Computed values

With r2SCAN molecular dynamics, we obtain for the recoil ejection of Br from the surface of initially bare Ge(100), with buckled dimers (p(2×2)), then modified (added HBr: 3.1 per nm²) (kick along the outward normal to the Br atom, which has 1 Br-Ge bond to the surface and is outermost, 1.28 nm² cell at 0 K, one trajectory after a recoil of 3.901 eV) a kinetic energy of the bromine atom's motion normal to the surface at 18.39 fs into the trajectory of 3.15 eV, a kinetic energy of the bromine atom's motion normal to the surface at 38.19 fs into the trajectory of 2.19 eV, a kinetic energy of the bromine atom's motion normal to the surface at 62.39 fs into the trajectory of 1.38 eV, a kinetic energy of the bromine atom's motion normal to the surface at 93.19 fs into the trajectory of 0.81 eV and a kinetic energy of the bromine atom's motion normal to the surface at 132.79 fs into the trajectory of 0.52 eV. Calculations on an arsenic dangling bond with two Ga neighbours and one Al neighbour plus an added F atom, near an Al$_2$O$_3$/GaAs(001) (As-terminated) interface (1.0 Å into the GaAs from interface 2, the lower As-terminated (001) face of GaAs against Al2O3) with HSE06 (remark: one site in one model; shallow levels aren't counted; a lower structure may be missing; the passivant also bonds to other atoms; the passivant doesn't stay bonded at the defect; includes a wider rearrangement of the stack; the defect moves or rebonds away from this site) yield a stable defect charge at E$_F$ − E$_V$ = 0, with E$_V$ that of GaAs of 0.00 e and a thermodynamically stable charge state at E$_F$ = E$_{CBM}$ in GaAs of -2 e.